Calculated properties

T-phase (P42/nmc) Hf<sub>0.5</sub>Zr<sub>0.5</sub>O<sub>2</sub> (101) film with 5 layers of metal ions and vacuum on both sides, indexed using lattice parameters 3.6, 3.6 and 5.2 Å, alternating planes of hafnium and zirconium, uptake of 3 HCl per 45 Å² cell on each face by r2SCAN+rVV10 (remark: not checked against measurements; it may have no barrier to the lower form; sensitive to the arrangement of H; only metastable) => average bond distance d<sub>avg</sub> on the higher-vacuum-level face for H<sub>2</sub>O coordinated by 1 cation 2.18 angstrom, mean Bader charge on H<sub>2</sub>O coordinated to 1 cation on the higher-vacuum-level side 0.02 e